Calculated properties

Crystal & Symmetry & Case & Functional & Remark & Result \\
\hline
rhombohedral Rh-In-Ga compound Rh$_{3}$In$_{3}$Ga & R$\bar{3}$m, no. 166 & substitutional silver impurity at the indium site (Ag$_\text{In}$), 16.7% Ag & LDA (VWN) & - & mean density of states in a window of roughly ±0.4 eV centred on E$_{F}$ 0.474 states/eV per atom \\
tetragonal NiCu$_{2}$AsS$_{4}$(1 0 0) surface & I$\bar{4}$2m, no. 121 & 10.4 Å film & HSE06 & doubtful: it includes the strain energy of another functional's geometry & γ$_{surf}$ 0.25 J/m² \\